Calculated properties

r2SCAN-D4/SMD//B3LYP-D4 run on aqueous PAA/HF oxidation of the Si-H bond, with SiH2(SiH3)-H as a cluster model of silicon, 1 mol dm⁻³ preassociated etchant, 3 further water molecules treated explicitly, oxidation in one elementary step (remark: this method missed its lab check; another saddle is lower in this method) finished: Gibbs energy of activation at 25 °C taken as the largest increase from the reactants or any preceding minimum = 101.0 kJ mol⁻¹, log10 of the Eyring rate constant per bond (s⁻¹) at 25 °C and 1 M preassociated etchant = -4.9
a mean-field microkinetic model on optB88-vdW//rev-vdW-DF2 (worse than guessing on published processes) run on thermal ALD of Ni on Ni(111) from Ni(iPr-dad)2, then O2, doses: 10 Pa for 2 s then 100 Pa for 10 s, with 5 s purges, iPr-dad: 1,4-diisopropyl-1,4-diazabutadiene (remark: this model missed its lab check; the growth of metal is probably false, as such processes give oxides; the model has no sink for the precursor's carbon, so any that stays limits growth; saturation is unsure, as dense layers rebuild the surface) finished: ALD window start temperature (temperature scan 50 to 400 °C) = 250 °C
rev-vdW-DF2 with HSE06 band edges run on normal spinel magnesium aluminate, Ba_Al defect, μi = μi(pure element) for every species (remark: not converged with the cell's size; not checked against measurements) finished: formation energy ΔEf with the Fermi level at the center of the bandgap = 6.94 eV, equilibrium charge state for a mid-gap Fermi level = -1 e
HSE06-D3(BJ)//r2SCAN+rVV10 with a ωB97M-V cluster correction run on Ge(110) surface with all other surface sites capped by H, reaction Ga(C2H5)3(g) → Ga(C2H5)2* + C2H5* (dissociative adsorption) at two bonded surface atoms (bare Ge and bare Ge), slab model with a 1.36 nm² lateral cell (remark: not checked against measurements) finished: adsorption energy before reaction (negative if bound) = -0.85 eV, reaction energy with the separated reactants as the zero of energy, to the product = -2.29 eV